Calculated properties

- MoSeTe [#1]: rev-vdW-DF2 volume 23.5 Å³/atom
- BiInSb2Te6 [#5], Imm2-ordered, unlike-pair fraction 67%: HSE DOS within ~0.4 eV of EF 0.349 states/eV per atom